[r2SCAN] Mg2TiHg in P4/mmm: elastic modulus C13 = 53.28 GPa, elastic modulus C33 = 106.9 GPa, elastic modulus C44 = 58.20 GPa, VRH Poisson's ratio = 0.291
[r2SCAN] ScCsSe2 in R-3m: elastic modulus C13 = 23.37 GPa, elastic modulus C33 = 90.47 GPa, elastic modulus C44 = 25.90 GPa, VRH Poisson's ratio = 0.245, aggregate compressional wave velocity VP = 4.013 km/s, vt (polycrystal) = 2.333 km/s
[PBEsol] W5Mn3 in I4/mmm (remark: doubtful): elastic modulus C13 = 224.7 GPa, elastic modulus C33 = 442.7 GPa, elastic modulus C44 = 120.8 GPa, largest atomic spin magnetic moment = 0.805 Bohr magnetons, VRH Poisson's ratio = 0.334, aggregate compressional wave velocity VP = 5.218 km/s
[PBEsol] MnNi7 in R-3m: elastic modulus C13 = 118.0 GPa, elastic modulus C33 = 404.7 GPa, elastic modulus C44 = 86.31 GPa, highest phonon frequency at q = 0 for the cell used in the calculation = 310.6 cm-1, largest atomic spin magnetic moment = 3.117 Bohr magnetons, VRH Poisson's ratio = 0.298
[PBEsol] RhCo3Ni2Pt6 in I4/mmm: elastic modulus C13 = 190.6 GPa, elastic modulus C33 = 349.6 GPa, elastic modulus C44 = 143.1 GPa, largest atomic spin magnetic moment = 1.887 Bohr magnetons, VRH Poisson's ratio = 0.299, aggregate compressional wave velocity VP = 5.027 km/s
[PBEsol] Hf2MoCd in P4/mmm: elastic modulus C13 = 98.54 GPa, elastic modulus C33 = 140.1 GPa, elastic modulus C44 = 54.07 GPa, VRH Poisson's ratio = 0.323, aggregate compressional wave velocity VP = 4.000 km/s, vt (polycrystal) = 2.044 km/s
[PBEsol] MgMn2B2 in I4/mmm: elastic modulus C13 = 123.3 GPa, elastic modulus C33 = 441.4 GPa, elastic modulus C44 = 133.7 GPa, largest atomic spin magnetic moment = 0.481 Bohr magnetons, VRH Poisson's ratio = 0.313
[r2SCAN] ZrMnNi6 in P4/mmm: elastic modulus C13 = 139.0 GPa, elastic modulus C33 = 264.7 GPa, elastic modulus C44 = 115.3 GPa, largest atomic spin magnetic moment = 3.788 Bohr magnetons, VRH Poisson's ratio = 0.290, aggregate compressional wave velocity VP = 5.884 km/s
[r²SCAN+D3(BJ)] Ag2HfCl6 in R-3: elastic modulus C13 = 16.16 GPa, elastic modulus C33 = 37.23 GPa, elastic modulus C44 = 8.27 GPa, VRH Poisson's ratio = 0.354, aggregate compressional wave velocity VP = 2.711 km/s, vt (polycrystal) = 1.290 km/s
[PBEsol] RbZnCoH6 in P312: elastic modulus C13 = 16.54 GPa, elastic modulus C33 = 59.32 GPa, elastic modulus C44 = 9.13 GPa, VRH Poisson's ratio = 0.310, aggregate compressional wave velocity VP = 4.215 km/s, vt (polycrystal) = 2.212 km/s
[LDA] BaCdO2 in P4/mmm: elastic modulus C13 = 61.12 GPa, elastic modulus C33 = 193.1 GPa, elastic modulus C44 = 42.23 GPa, VRH Poisson's ratio = 0.320, aggregate compressional wave velocity VP = 4.758 km/s, vt (polycrystal) = 2.446 km/s
[PBEsol] Be3Zn3Se5Te in P3m1: elastic modulus C13 = 35.55 GPa, elastic modulus C33 = 150.2 GPa, elastic modulus C44 = 27.13 GPa, VRH Poisson's ratio = 0.283, aggregate compressional wave velocity VP = 4.709 km/s, vt (polycrystal) = 2.589 km/s
[HSE06] TlAlF6 in R-3: elastic modulus C13 = 25.65 GPa, elastic modulus C33 = 86.08 GPa, elastic modulus C44 = 46.45 GPa, VRH Poisson's ratio = 0.091, aggregate compressional wave velocity VP = 3.448 km/s, vt (polycrystal) = 2.312 km/s
[PBEsol] SrZrTeO6 in P312: elastic modulus C13 = 51.49 GPa, elastic modulus C33 = 91.27 GPa, elastic modulus C44 = 38.00 GPa, VRH Poisson's ratio = 0.302, aggregate compressional wave velocity VP = 5.431 km/s, vt (polycrystal) = 2.893 km/s
[LDA] In2WO6 in I-42m: elastic modulus C13 = 125.0 GPa, elastic modulus C33 = 253.4 GPa, elastic modulus C44 = 43.94 GPa, VRH Poisson's ratio = 0.367, aggregate compressional wave velocity VP = 5.506 km/s, vt (polycrystal) = 2.526 km/s
[r2SCAN] ordered Fe3Ga0.5In0.5 in P4/mmm, on the lattice of Fe6GaAl: elastic modulus C13 = 188.4 GPa, elastic modulus C33 = 255.3 GPa, elastic modulus C44 = 147.2 GPa, largest atomic spin magnetic moment = 2.570 Bohr magnetons, VRH Poisson's ratio = 0.351
[r2SCAN] Ac2SH4 in R-3m: elastic modulus C13 = 29.96 GPa, elastic modulus C33 = 121.0 GPa, elastic modulus C44 = 30.40 GPa, VRH Poisson's ratio = 0.245, aggregate compressional wave velocity VP = 4.202 km/s, vt (polycrystal) = 2.443 km/s
[PBEsol] HfPt2Ni in I4/mmm: elastic modulus C13 = 188.8 GPa, elastic modulus C33 = 349.5 GPa, elastic modulus C44 = 115.3 GPa, VRH Poisson's ratio = 0.316, aggregate compressional wave velocity VP = 4.588 km/s, vt (polycrystal) = 2.378 km/s
[r²SCAN+rVV10] ScSe in P63/mmc: elastic modulus C13 = 73.84 GPa, elastic modulus C33 = 161.3 GPa, elastic modulus C44 = 77.85 GPa, VRH Poisson's ratio = 0.250, aggregate compressional wave velocity VP = 5.675 km/s, vt (polycrystal) = 3.278 km/s
[PBEsol] NiCrSb2 in P63/mmc (remark: not the ground state): elastic modulus C13 = 66.04 GPa, elastic modulus C33 = 153.8 GPa, elastic modulus C44 = 72.54 GPa, largest atomic spin magnetic moment = 2.267 Bohr magnetons, VRH Poisson's ratio = 0.262, aggregate compressional wave velocity VP = 4.095 km/s
[r2SCAN] PdTl2F6 in P-3m1: elastic modulus C13 = 24.11 GPa, elastic modulus C33 = 43.51 GPa, elastic modulus C44 = 12.67 GPa, VRH Poisson's ratio = 0.338, aggregate compressional wave velocity VP = 2.647 km/s, vt (polycrystal) = 1.311 km/s
[AM05] KBaSb in P-62m: elastic modulus C13 = 14.58 GPa, elastic modulus C33 = 43.95 GPa, elastic modulus C44 = 14.74 GPa, VRH Poisson's ratio = 0.262, aggregate compressional wave velocity VP = 3.183 km/s, vt (polycrystal) = 1.808 km/s
[r2SCAN] MgSnCl6 in R-3: elastic modulus C13 = 21.43 GPa, elastic modulus C33 = 69.39 GPa, elastic modulus C44 = 25.98 GPa, aggregate compressional wave velocity VP = 4.311 km/s, vt (polycrystal) = 2.603 km/s, elastic Debye temperature θD = 298.5 K
[HSE06] EuLi4P3 in P4/mmm: elastic modulus C13 = 20.53 GPa, elastic modulus C33 = 72.24 GPa, elastic modulus C44 = 41.79 GPa, largest atomic spin magnetic moment = 6.853 Bohr magnetons, VRH Poisson's ratio = 0.183, aggregate compressional wave velocity VP = 5.217 km/s
[PBEsol] GdCoGe3 in I4mm: elastic modulus C13 = 71.80 GPa, elastic modulus C33 = 185.4 GPa, elastic modulus C44 = 48.92 GPa, largest atomic spin magnetic moment = 6.920 Bohr magnetons, VRH Poisson's ratio = 0.285, aggregate compressional wave velocity VP = 4.688 km/s
[r2SCAN] Ga4Al2As3P3 in P3m1: elastic modulus C13 = 37.59 GPa, elastic modulus C33 = 169.0 GPa, elastic modulus C44 = 44.71 GPa, VRH Poisson's ratio = 0.241, Vickers hardness HV from an empirical formula = 7.691 GPa, aggregate compressional wave velocity VP = 5.973 km/s
[r2SCAN] TiMnInC in P63mc: elastic modulus C13 = 37.91 GPa, elastic modulus C33 = 200.8 GPa, elastic modulus C44 = 82.39 GPa, largest atomic spin magnetic moment = 3.183 Bohr magnetons, VRH Poisson's ratio = 0.164, aggregate compressional wave velocity VP = 5.723 km/s
[HSE06] Ta2Re in I4/mmm: elastic modulus C13 = 166.6 GPa, elastic modulus C33 = 435.2 GPa, elastic modulus C44 = 144.6 GPa, VRH Poisson's ratio = 0.266, aggregate compressional wave velocity VP = 5.085 km/s, vt (polycrystal) = 2.872 km/s
[r2SCAN] Sr3Fe2O4Br2 in I4/mmm, on the lattice of Sr3Fe2O4Cl2: elastic modulus C13 = 52.57 GPa, elastic modulus C33 = 109.2 GPa, elastic modulus C44 = 50.90 GPa, largest atomic spin magnetic moment = 3.452 Bohr magnetons, VRH Poisson's ratio = 0.267, aggregate compressional wave velocity VP = 5.369 km/s
[r2SCAN] LaPbO2Br in I4mm: elastic modulus C13 = 16.67 GPa, elastic modulus C33 = 26.35 GPa, elastic modulus C44 = 14.90 GPa, VRH Poisson's ratio = 0.233, aggregate compressional wave velocity VP = 3.032 km/s, vt (polycrystal) = 1.789 km/s
[PBEsol] Sc4TiCd5 in P4/mmm: elastic modulus C13 = 72.15 GPa, elastic modulus C33 = 98.41 GPa, elastic modulus C44 = 67.28 GPa, largest atomic spin magnetic moment = 0.395 Bohr magnetons, VRH Poisson's ratio = 0.309
[r2SCAN] BaAuCu2 in R-3m: elastic modulus C13 = 24.54 GPa, elastic modulus C33 = 79.94 GPa, elastic modulus C44 = 9.39 GPa, VRH Poisson's ratio = 0.374, aggregate compressional wave velocity VP = 3.134 km/s, vt (polycrystal) = 1.406 km/s